PBEsol gives N substituting for Rh in an off-center position in Rh₂Si (Pnma, no. 62) (Rh 4c site with nearest-neighbor Si at 2.39 Å) (remark: not checked against measurements) a ΔE_f relative to the most stable N site (Si-rich limit set by E_f = 0 for a native defect) of 0.51 eV.